V2SeS3H2 [Pm] by HSE12 (remark: doubtful: it includes the strain energy of another functional's geometry) => energy relative to the composition-weighted average of VSe2H and VS2H in their R3m forms -1.103 meV per atom